Calculated properties

LAK on r2SCAN geometries run on a-InGaO (In:Ga = 1:5), O atom (bonded to 2 In and 1 Ga; 2.61 Å from the defect) at an O vacancy holding one H (charge -1; as H on metal; the missing O was bonded to 1 In and 2 Ga; nearest metals Ga at 1.6 Å, In at 1.7 Å, Ga at 2.2 Å, Ga at 3.3 Å and In at 3.4 Å) (remark: such values missed their lab check; a learned potential made the glass; metals trap two of the electrons, and in HSE06 such forms are almost never as stable as charge +1; includes a lasting rearrangement of the glass) finished: nuclear quadrupole coupling constant C_Q of ¹⁷O = 4.27 MHz
LAK on r2SCAN geometries run on amorphous In-Zn oxide (In:Zn = 2:1), O atom (neighbours Zn at 2.04 Å (which has 4 O), In at 2.15 Å (6 O), In at 2.17 Å (5 O), In at 2.42 Å (6 O); 3.99 Å from the defect) at an O vacancy holding one H (charge +1; as H on metal; the missing O was bonded to 3 In; nearest metals In at 2.1 Å, In at 2.2 Å, In at 2.5 Å, Zn at 3.1 Å and Zn at 3.1 Å) (remark: such values missed their lab check; a learned potential made the glass) finished: nuclear quadrupole coupling constant C_Q of ¹⁷O = 1.41 MHz, quadrupolar asymmetry = 0.69